Calculated properties

compound & method & remark & Cahill–Pohl κ_min at 300 K [W/m·K] & Cahill-Pohl minimum thermal conductivity at high temperature [W/m·K] & longitudinal speed of sound [km s⁻¹] & transverse acoustic velocity [km s⁻¹] \\
\hline
amorphous Si46Se54 & r2SCAN+rVV10 & a learned potential made the glass; its conductivities tend to be high & 0.40 & 0.41 & 3.23 & 1.87 \\
amorphous Ta15.8Ti6.4Nb2.1Te6.1O69.7 & r2SCAN+rVV10 & a learned potential made the glass & 0.79 & 0.85 & 4.12 & 2.30 \\
amorphous Hf21.3Ba15.1La2.3O61.2 & r2SCAN+rVV10 & a learned potential made the glass & 0.65 & 0.70 & 3.96 & 2.04 \\
amorphous Al42Y33Hf25 oxide & r2SCAN+rVV10 & a learned potential made the glass & 1.0 & 1.2 & 5.50 & 2.95 \\
amorphous indium-germanium-selenium-sulfur (16 at.% In, 18 at.% Ge, 37 at.% Se and 29 at.% S) & r2SCAN+rVV10 & a learned potential made the glass; its conductivities tend to be high & 0.33 & 0.33 & 2.62 & 1.45 \\
amorphous Si31As19Se37Te13 & r2SCAN+rVV10 & a learned potential made the glass; its conductivities tend to be high & 0.30 & 0.30 & 2.50 & 1.38 \\
amorphous Al42Mg24Hf22Y12 oxide & r2SCAN+rVV10 & a learned potential made the glass & 1.2 & 1.4 & 6.08 & 3.30 \\
amorphous Ga46Sn44Zn10 oxide & r2SCAN+rVV10 & a learned potential made the glass & 1.0 & 1.2 & 5.52 & 2.84 \\